amorphous Zn2SiO4, reaction Si-O + NH3 → Si-NH2 + H-O of one molecule with one Si-O bond, at one 1.63 Å bond picked as typical, with the attacked Si bonded to 4 O, and the leaving O to 1 Si and 2 Zn at angles of 124° and 129° to the bond by rev-vdW-DF2 on r²SCAN+rVV10 geometries (remark: barely checked against measurements; a learned potential made the glass; other bonds change too; probably about 0.2 eV too low, to judge by coupled cluster on molecules; the search is unsure in glasses with a metal; includes the molecule's move from another atom, where it may react more easily; the attacked bond doesn't fully break) => activation barrier (from the molecule's lowest state beside the bond) 1.60 eV
amorphous In-Zn-O with In:Zn = 2:1, O atom (of a hydroxyl; neighbours Zn at 1.96 Å (which has 4 O), In at 2.30 Å (6 O), In at 2.30 Å (5 O); H at 0.975 Å; 0.98 Å from the defect) at interstitial H (charge +1; as a hydroxyl; nearest metals In at 2.6 Å, Zn at 2.6 Å, In at 2.7 Å, In at 2.7 Å and In at 3.0 Å), 1 eV broadening, energy scale calibrated to ZnO's measured peak by r²SCAN with half a core hole (remark: such values missed their lab check; a learned potential made the glass; includes a lasting rearrangement of the glass) => onset of the O K-edge absorption (where the cross-section reaches 0.25 Mb) 533.21 eV, centroid of the O K-edge absorption (over 528 to 548 eV) 540.28 eV, peak energy of the O K-edge absorption (1st of 4 peaks) 538.1 eV, peak energy of the O K-edge absorption (2nd of 4 peaks) 541.9 eV, peak energy of the O K-edge absorption (3rd of 4 peaks) 544.1 eV, peak energy of the O K-edge absorption (4th of 4 peaks) 547.2 eV
Zn2SnO4 [P4122], Li on Zn's site, on the 4a site with 6 O neighbours at a mean 2.12 Å by DD-RSH-CAM (remark: this method missed its lab check on levels) => emission width at 300 K (electron capture at charge 0) 0.73 eV
sapphire (Al₂O₃), Ge at the Al position next to Zr at the Al position, in its lowest form at each charge by DD-r²SCAN (remark: not checked against measurements) => relaxation volume (charge 0) 19.8 Å³, slope of the formation energy with tensile biaxial strain in the (001) plane (charge 0) -601 meV/%, slope of the formation energy with tensile strain under uniaxial stress along [100] (charge 0) -212 meV/%
oxidative addition of Si₂H₆ at the Ir centre of Ir(Me-amd)(CO)₂ in the gas phase to yield Ir(Me-amd)(SiH₃)₂(CO)₂, Me-amd: N,N'-dimethylacetamidinate by transition-state theory with Eckart tunneling on PBE0-D3(BJ)//ωB97X-D3(BJ) (remark: the same calculation in ωB97M-V missed its lab check on rates; may be far slower at low pressure) => log10 of the rate constant in cm³ molecule⁻¹ s⁻¹ (100 °C, high-pressure limit) -20.3, log10 of the rate constant in cm³ molecule⁻¹ s⁻¹ (200 °C, high-pressure limit) -19.2, log10 of the rate constant in cm³ molecule⁻¹ s⁻¹ (300 °C, high-pressure limit) -18.5, log10 of the rate constant in cm³ molecule⁻¹ s⁻¹ (400 °C, high-pressure limit) -18.0
β-Ga2O3 [C2/m], Cr on Ga's site, charge +3, on the Ga site with 4 O at 1.84 to 1.87 Å, atom: Ga with 6 O at 1.88 to 2.37 Å, 3.6 Å from the defect by r²SCAN => Bader charge of Ga (ground state) 1.99 e, change in the Bader charge of Ga (from the perfect crystal) -0.01 e
acid attack by aqueous H₃O⁺ on the silicon nitride model cluster Si(OH)₃-NHSiH₃ with hydrolysis of its Si–N bond, no further explicit waters, etchant at 1 mol/L, associative path by r²SCAN-D4/SMD//B3LYP-D4 (remark: this method missed its lab check; no saddle was found, so a constrained structure stands in for it; with so few waters the separated reactants lie too high, so the etchant seems too reactive) => Gibbs energy of the first transition state relative to the separated reactants (Si-O forms, 25 °C) -25.7 kJ/mol
reaction Ti(cyclo[CCHCHCHCH])Cl3* → TiCl3* + cyclo[CCHCHCHCH]* on Si/Ti-terminated C54-TiSi2(131) (axes a < b < c) by RPBE//rev-vdW-DF2 (remark: this method puts whole depositions too far uphill; an adsorbate's ring lies on the surface, and has nearly left its metal; close to its periodic image, so may depend on the cell's size) => reaction energy (each species adsorbed separately) -1.82 eV
glassy GeS₂, reaction S-S + HBr → S-Br + H-S of one molecule with one S-S bond, at one 2.06 Å bond picked for a low product, with the attacked S bonded to 1 S and 1 Ge, and the leaving S to 1 S and 1 Ge at an angle of 114° to the bond by PBE0-D3(BJ) on r²SCAN+rVV10 geometries (remark: the same calculation in r2SCAN+rVV10 missed its lab check on reaction energies; a learned potential made the glass) => reaction energy (from the free gas and the empty glass, negative if favourable) -0.72 eV
amorphous indium gallium zinc oxide with an atomic ratio of In:Ga:Zn = 1:3:2, O atom (bonded to 1 In and 2 Zn; 2.77 Å from the defect) at an O vacancy (charge +2; the missing O was bonded to 2 In, 1 Ga and 1 Zn; nearest metals Zn at 2.2 Å, In at 2.3 Å, In at 2.3 Å, Ga at 2.9 Å and Ga at 3.2 Å) by r²SCAN (remark: such values missed their lab check; a learned potential made the glass) => quadrupole coupling C_Q of ¹⁷O 3.24 MHz, field-gradient asymmetry η 0.81
TaN(100) (cubic, clean, distorted), O atom (bonded to C, and to Ta of the surface; O-C 1.28 Å, O-surface Ta 2.11 Å; one of 2 alike) of intact adsorbed W(CO)6, coverage 0.65 per nm² by RPBE ΔSCF on r²SCAN+rVV10 geometries (remark: its lab check passed, but had no case like this; the thin slab distorts; the surface is metastable, as it has a lower form; a lower magnetic state wasn't used; the slab is probably too thin, so it may be 0.4 eV off) => core-level O 1s binding energy (from the Fermi level, calibrated to one measured line) 531.66 eV
gas-phase dissociative ionization e⁻ + Ru(vtms)(CO)4 → Ru(CO)4 + SiMe3(vinyl)⁺ + 2 e⁻, vtms: vinyltrimethylsilane by ωB97M-V//ωB97X-D3(BJ) (remark: not checked against measurements) => thermochemical threshold energy at 0 K 10.39 eV
individual Pd atom on the (111) surface of Al by PBEsol (remark: the same calculation in r2SCAN+rVV10 missed its lab check on barriers) => hopping diffusion barrier in the easiest direction 0.036 eV
amorphous indium gallium zinc oxide with an atomic ratio of In:Ga:Zn = 3:2:1, Ga atom (bonded to 5 O; 3.25 Å from the defect) at interstitial H (charge -1; as H on metal; nearest metals Ga at 1.7 Å, In at 2.1 Å, In at 2.1 Å, In at 2.9 Å and Ga at 3.2 Å) by r²SCAN (remark: not checked against measurements; a learned potential made the glass; usually not the lowest form at this charge; without the cell's charged background, about 0.2 eV higher per unit of positive charge; with the core hole its sign may differ) => initial-state Ga 1s binding-energy shift (relative to its element's mean in the defect-free film) -0.09 eV, initial-state Ga 1s binding-energy shift (relative to the same atom without the defect) -0.28 eV
GaN(0001), with NH2 on three in four of the top Ga atoms and NH3 on the rest, band of the torsion of NH2 bonded to Ga (mixed with the Ga-N stretch of NH2 bonded to Ga; the 2nd highest in wavenumber of 4 such; one mode per cell), 1.0 nm² cell by PBEsol (remark: the slab has an unscreened polarization field) => harmonic wavenumber 512 cm-1
the aqueous cleavage of the Ge-O bond of Ge(OH)3-OGe(OH)3 (a cluster model of GeO2) by water, 2 further explicit waters, in pure water, associative path by LC-ωPBE-D3(BJ)/SMD//B3LYP-D4 (remark: this method missed its lab check) => Gibbs energy barrier at 25 °C (largest rise from the reactants or any minimum reached first) 63.3 kJ/mol, log10 of the Eyring rate per bond in s⁻¹ (25 °C, in pure water) 1.7
monoclinic HfO₂ [P2₁/c], S at the O position next to Ta at the Hf position, charge 0, spin 1/2, on the O site with 3 Hf at a mean 2.08 Å, about C1 symmetry, nucleus: S with 1 Ta at 2.32 Å, 2 Hf at 2.38 to 2.53 Å and 1 O at 2.66 Å, part of the defect, 2.32 Å from the atom with the most spin by PBEsol on HSE06 geometries => net spin on the atom (in its Voronoi cell) 0.035 electrons
zinc-blende GaAs [F-43m], Ta on Ga's site, charge +1, 1 unpaired electron, no free-carrier scattering, 1e20 defects/cm³, 300 K, relaxation-time approximation by HSE06 (partly with r²SCAN force constants) + T-matrix and Boltzmann transport (remark: the same calculation in r2SCAN missed its lab check on dopants that give free carriers; the defect's scattering is probably a little low; leaves out scattering by the defect's spin or reorientation; from a small supercell, whose images affect the defect strongly; rough, as its distortion may be an artifact of one k-point; the force constants are rough) => phonon frequency (below which 50% of the heat is carried) 1.5 THz, phonon mean free path (below which 50% of the heat is carried) 100 nm
Cu₂O (copper oxide) [Pn3̄m], Na at the Cu position next to Zn at the Cu position, in its lowest form at each charge by HSE06 (remark: the supercell may bias an open shell's anisotropy; it may have changed its form; not checked against measurements) => transition level above the valence band top at a hydrostatic volume change of -1.5% (0/-1) 1.820 eV
isolated Cd atom on substrate-free 1T-SnS₂ single layer with a cross-layer S vacancy pair on nearest-neighbour top and bottom sites, at the transition state for passing through by r²SCAN+rVV10 => distance from the sheet's mid-plane 0.21 Å, Bader charge of Cd 0.52 e, Hirshfeld moment of Cd 0.00 μB, net spin moment 0.0 μB, shortest Cd-S distance 2.51 Å, shortest Cd-Sn distance 2.67 Å
bare (0001)-oriented cobalt surface, ordered monolayer of the thiol C18H38S (R-SH → RS* + ½ H2, R = octadecyl), 3.81 molecules per nm², 1 per cell by r²SCAN+rVV10 on rev-vdW-DF2 geometries (remark: not checked against measurements) => reaction energy per molecule (from the uncoated surface and the gas, negative if favourable) -3.21 eV, work function of the uncoated surface 5.11 eV
SiC [P6₃mc], decohesion at a (0001) layer of interstitial hydrogen atoms, 4H polytype, 6.1 H per nm² or 1 per 2 primitive cells of the plane, neutral cell, cut between atomic planes 1.89 Å apart, with Si outermost on one side and C on the other by PBEsol on rescaled r²SCAN geometries (remark: not checked against measurements) => peak traction (in rigid separation, estimated at r2SCAN's peak opening) 26.3 GPa, relative change in the peak traction (from the pure crystal's, estimated at r2SCAN's peak opening) -52.6 %
Ga–P oxidation by H₂O₂(aq) in GaP modeled as the Ga(OH)₂(H₂O)-PH₂ cluster, 2 further explicit waters, etchant at 1 mol/L, multistep oxidation by PBE0-D3(BJ)/SMD//B3LYP-D4 (remark: this method missed its lab check; includes the metal's uptake of water; the metal may hold too few waters) => Gibbs energy of the product complex relative to the separated reactants (25 °C) -340.2 kJ/mol
the reaction Ni(CH2CHCH2)(Cp)* → Ni(CH2CHCH2)* + (Cp)* on Ni-terminated δ-Ni2Si(100) (axes b < a < c) precovered with 4.8 I per nm², 1.05 nm² cell by r²SCAN+rVV10//rev-vdW-DF2 (remark: the same calculation in rev-vdW-DF2 missed its lab check on clean surfaces' barriers; the layer rearranges into a higher form than its reference, and a lower one may exist) => activation barrier from the adsorbed reactant 1.01 eV, energy of the transition state relative to the gas-phase reactant 0.02 eV